TiTaAgAl3 (Amm2), neutral point defect Ti_Ta, periodic cell with 36 atoms by DFT-PBE → average DOS within approximately ±0.4 eV of the Fermi level 0.529 states/eV per atom